Q: What does DFT (PBE) give for orthorhombic ZrTaSi2 (#31)?
A: The volume is 16 Å³ per atom.

Task: estimate the PBE+D3(BJ) result for rhombohedral AgSn (#166).
Answer: volume 21 Å³ per atom

Task: estimate the DFT (PBEsol) result for tetragonal MgCdSi2P4 (#82).
Answer: volume 21 Å³ per atom

Task: estimate the SevenNet-0 (machine-learned potential) result for monoclinic Na2MgGeO4 (#12).
Answer: volume 11 Å³ per atom